Computed values

1. Zr3Ga5 (Cmcm), Hg substituting for Ga (site 1 of 3), 1 in 20: r²SCAN unit cell dimension a 8.848 angstrom, b 7.142 angstrom, cell length c 9.089 angstrom, average bond length at the dopant site (11 nearest neighbors) 2.903 angstrom, change in cell volume per atom 1.204 %
2. IrCuAl2 (Cmme), Ga substituting for Al (14-fold site), 1 in 24: r2SCAN+SOC (remark: doubtful: it includes the strain energy of another functional's geometry) ΔE_sub 0.79 eV
3. monoclinic Hf3Rh2CuGaAl2 (Cm, No. 8): r²SCAN N(E) within ~0.4 eV of EF 0.331 states/eV per atom
4. tetragonal Ta3Mo5 (I4mm, No. 107), (100)-oriented surface, film thickness 11.2 Å: BEEF-vdW work function φ 4.71 eV
5. monoclinic Ag3TeS3 (P21/m, No. 11): PET-OMat-S (machine-learned potential) V/N 23.9 Å³/atom
6. cubic Mg3BeTe4 (P-43m, No. 215): r²SCAN computed electronic band gap 2.94 eV
7. cubic PuGa2 (Fd-3m, No. 227): PET-OMat-S (machine-learned potential) Hill-averaged Poisson ratio 0.272, polycrystalline longitudinal elastic wave velocity vl 3.143 km/s, isotropic aggregate VS 1.759 km/s, elastic-constant Debye temperature TD 216.8 K
8. orthorhombic MgHN (Ama2, No. 40), (110)-oriented surface, film thickness 3.5 Å: LAK valence band maximum below the vacuum level 4.77 eV
9. La4CoTe2 (I4/mmm): r2SCAN+rVV10 N(E) within ~0.2 eV of EF 0.725 states/eV per atom
10. rhombohedral Mg4YCu2 (R-3m, No. 166), (10-11)-oriented surface, film thickness 4.1 Å: HSE06 computed electronic band gap 0.00 eV
11. La5FeAg2 (Pbam), (100) surface, 9.1 Å film: LDA N(E) within ~0.2 eV of EF 1.089 states/eV per atom
12. Ca4Au5In (P4/mmm), (110) surface, 7.6 Å film: HSE06 work function φ 3.12 eV